Computed values

We ran DFT-HSE06 on LaCo₄Al₃ (R3̄m, #166) and found that its electronic density of states near the Fermi level (within about 0.2 eV) is 0.490 states/eV per atom, its G_H is 37.81 GPa, its Young's modulus E in the Hill approximation is 102.8 GPa, its c11 is 228.0 GPa, its c12 is 101.1 GPa and its c13 is 73.57 GPa.